Mg2SnSiAs4 in I-4, No. 82, under biaxial strain of -2% in the (100) plane by DD-RSH-CAM → calculated lowest direct bandgap 1.856 eV, median energy of optical excitations 4.524 eV